Calculated properties

With r2SCAN+rVV10, we obtain for AlCoCuTa (P4mm) a near-Fermi-level density of states (DOS, window half-width ≈ 0.4 eV) of 0.586 states/eV per atom.
Calculations on titanium-site hafnium (site 1 of 2) in ordered Zr0.25Ti0.75N (Pmmm) (substitution level 1/12) with SCAN+rVV10 yield a near-Fermi-level density of states (DOS, window half-width ≈ 0.4 eV) of 0.385 states/eV per atom.
Calculations on a neutral vacancy on the gallium sublattice in AgCu2GaS4 (Pmn21) (cell size N_atoms = 32) with GGA-PBEsol yield a near-Fermi-level density of states (DOS, window half-width ≈ 0.4 eV) of 0.638 states/eV per atom.
With MS2, we obtain for MgRh4Sr (F-43m) a near-Fermi-level density of states (DOS, window half-width ≈ 0.4 eV) of 0.923 states/eV per atom.